{"formula": "TiAg", "case": "(101)-oriented slab, approx. thickness 14 Å, Au instead of the outermost Ag", "xc": "hybrid DFT (HSE06)", "density of states within about 0.2 eV of the Fermi energy [states/eV per atom]": 0.451}